Crystal  Case  Functional  Remark  Algebraically smallest eigenvalue of P$_{ij}$, the elastic dipole tensor, in the 0 charge state (positive if the crystal expands) [eV]  Middle principal value of the elastic dipole tensor P$_{ij}$ at q = 0 (positive = expands the crystal) [eV]  Largest principal value of the elastic dipole tensor in charge state 0 (positive for lattice expansion) [eV]
α-quartz SiO$_{2}$  complex formed by C incorporated on the Si sublattice and C incorporated on the Si sublattice, charge-state-specific ground-state geometry  r²SCAN  depends on the cell's size; the pair may not be bound; not checked against measurements  -16.9  -15.0  -9.6